MoPt3 in I4/mmm; r²SCAN; heat of formation: -0.28 eV atom⁻¹
Ni2 Pt1 Sc3 in P4/mmm, tetragonal; GGA-PBEsol; heat of formation: -0.74 eV atom⁻¹
Hf2 N2 Se1 in P-3m1, trigonal; LDA (remark: doubtful: it includes the strain energy of another functional's geometry); heat of formation: -1.90 eV atom⁻¹
Al3 Ga1 In1 P5 in R3m, rhombohedral; LDA; heat of formation: -0.49 eV atom⁻¹
Hf2 Rh9 Ti1 in P-3m1, trigonal; PET-OMAD-S (machine-learned potential); heat of formation: -0.71 eV atom⁻¹
Au1 Cs1 Se1 in Cmcm, orthorhombic; LAK; heat of formation: -1.00 eV atom⁻¹
Au3 Ga2 Sr1 in P6/mmm, hexagonal; LDA; heat of formation: -0.49 eV atom⁻¹
As2 Cd1 K3 Rb1 in R3m, rhombohedral; GGA-PBEsol; heat of formation: -0.39 eV atom⁻¹